Computed values

Y3Rh9Sn3Ge2 in P-62m, #189 by DFT (r2SCAN) -> color coordinate L* 78, redness (a*) 1, CIE 1976 b* coordinate 6, colour coordinate C* (CIELAB) 6
BaZn4 in I4/mmm, #139 by DFT (r2SCAN) -> color coordinate L* 85, redness (a*) -4, CIE 1976 b* coordinate 5, colour coordinate C* (CIELAB) 6
Ta2NiS6 in C2/m, #12 by r²SCAN+rVV10 -> color coordinate L* 64, redness (a*) 0.00, CIE 1976 b* coordinate -1, colour coordinate C* (CIELAB) 1
Ca3Ag2In9 in Immm, #71 by DFT (r2SCAN) -> color coordinate L* 84, redness (a*) 0.00, CIE 1976 b* coordinate -1, colour coordinate C* (CIELAB) 1
LaYNiCu in Amm2, #38 by DFT (r2SCAN) -> color coordinate L* 79, redness (a*) -1, CIE 1976 b* coordinate 3, colour coordinate C* (CIELAB) 3
SmPd3S4 in Pm-3n, #223 by DFT (r2SCAN) -> color coordinate L* 69, redness (a*) 5, CIE 1976 b* coordinate 2, colour coordinate C* (CIELAB) 5
FeNiP in P4/nmm, #129 by DFT (r2SCAN) -> color coordinate L* 78, redness (a*) 3, CIE 1976 b* coordinate 2, colour coordinate C* (CIELAB) 3
Ba3Ga2Sn4 in C2/m, #12 by DFT (r2SCAN) -> color coordinate L* 77, redness (a*) 0.00, CIE 1976 b* coordinate -3, colour coordinate C* (CIELAB) 3
Ca3Mg2Al7 in R-3m, #166 by DFT (r2SCAN) -> color coordinate L* 84, redness (a*) -1, CIE 1976 b* coordinate 0.00, colour coordinate C* (CIELAB) 2
LuRu3B2 in P6/mmm, #191 by DFT (r2SCAN) -> color coordinate L* 74, redness (a*) 11, CIE 1976 b* coordinate 4, colour coordinate C* (CIELAB) 11
GeTaS3 in Pnma by r²SCAN+rVV10 -> color coordinate L* 59, redness (a*) 0.00, CIE 1976 b* coordinate 8, colour coordinate C* (CIELAB) 8
Ba2Ga2Ge2P in C2/m, #12 by DFT (r2SCAN) -> color coordinate L* 75, redness (a*) 1, CIE 1976 b* coordinate 2, colour coordinate C* (CIELAB) 2
Mg2Pt3Zn in P-3m1 by DFT (r2SCAN) -> color coordinate L* 82, redness (a*) 2, CIE 1976 b* coordinate 6, colour coordinate C* (CIELAB) 6
Mg14ZrGa in Amm2, #38 by DFT (r2SCAN) -> color coordinate L* 91, redness (a*) 1, CIE 1976 b* coordinate 0.00, colour coordinate C* (CIELAB) 1
CaIrZn in C2/m, #12 by DFT (r2SCAN) -> color coordinate L* 77, redness (a*) -2, CIE 1976 b* coordinate 1, colour coordinate C* (CIELAB) 2
Fe4CoPtSi2 in P-4m2 by DFT (r2SCAN) -> color coordinate L* 79, redness (a*) 1, CIE 1976 b* coordinate 4, colour coordinate C* (CIELAB) 4
Mg4HfZn5 in P4/mmm by DFT (r2SCAN) -> color coordinate L* 88, redness (a*) 1, CIE 1976 b* coordinate 2, colour coordinate C* (CIELAB) 2
Pt5Al in Cmmm, #65 by DFT (r2SCAN) -> color coordinate L* 85, redness (a*) -1, CIE 1976 b* coordinate 2, colour coordinate C* (CIELAB) 2
Pd8Cu2Te in C2/m by DFT (r2SCAN) -> color coordinate L* 83, redness (a*) 0.00, CIE 1976 b* coordinate 4, colour coordinate C* (CIELAB) 4
NbPd4In in C2/m, #12 by DFT (r2SCAN) -> color coordinate L* 80, redness (a*) 1, CIE 1976 b* coordinate -1, colour coordinate C* (CIELAB) 1
BaAu2In5 in C2/m, #12 by DFT (r2SCAN) -> color coordinate L* 87, redness (a*) 1, CIE 1976 b* coordinate 1, colour coordinate C* (CIELAB) 2
ScHfPt4In2 in P-6m2, #187 by DFT (r2SCAN) -> color coordinate L* 68, redness (a*) 4, CIE 1976 b* coordinate -6, colour coordinate C* (CIELAB) 8
TiPt6In in P4/mmm, #123 by DFT (r2SCAN) -> color coordinate L* 84, redness (a*) -3, CIE 1976 b* coordinate -2, colour coordinate C* (CIELAB) 4
Hf2Zn2In in Cmmm, #65 by DFT (r2SCAN) -> color coordinate L* 77, redness (a*) 1, CIE 1976 b* coordinate 0.00, colour coordinate C* (CIELAB) 1